With LDA, we obtain for tetragonal TiRh4In3 [No. 139] a density of states N(E) averaged over approximately E_F ± 0.2 eV of 0.463 states/eV per atom. With r2SCAN, we obtain for orthorhombic Hf2Ti2N [No. 65] a density of states N(E) averaged over approximately E_F ± 0.2 eV of 0.569 states/eV per atom, a Hill-averaged shear modulus G_H of 48.35 GPa, a Hill-averaged Young's modulus of 131.2 GPa, a Poisson's ratio from the Hill-averaged bulk and shear moduli of 0.356, an aggregate compressional wave velocity V_P of 4.813 km s⁻¹ and a S-wave velocity of the polycrystalline material of 2.273 km s⁻¹. Calculations on monoclinic NaAuTe2 [No. 12] (+1% biaxial strain parallel to (001)) with WC yield a density of states N(E) averaged over approximately E_F ± 0.2 eV of 0.233 states/eV per atom, a Fermi-surface average of v_F of 7.277 10⁵ m/s, an energy difference ΔE with respect to the unstrained lattice of 0.818 meV atom⁻¹ and a mean in-plane normal stress in the tension-positive convention of 0.400 GPa. With r2SCAN, we obtain for monoclinic Cr2Ir [No. 12] a density of states N(E) averaged over approximately E_F ± 0.2 eV of 0.890 states/eV per atom.